According to PBEsol, IrHf3 (space group P63/mmc) (P = 5 GPa) has a cell volume per atom of 18 Å³ per atom.

According to PBEsol, MnCuSb (space group I-4m2) (biaxial ε∥ = +2.25%, (110) plane) has a cell volume per atom of 18 Å³ per atom.

According to PBE, TiBa3O5 (space group I4/mcm) (P = 8 GPa) has a cell volume per atom of 17 Å³ per atom.

According to MACE-MPA-0 (machine-learned potential), AuGaOTe (space group R3m) (at 2 GPa) has a cell volume per atom of 19 Å³ per atom.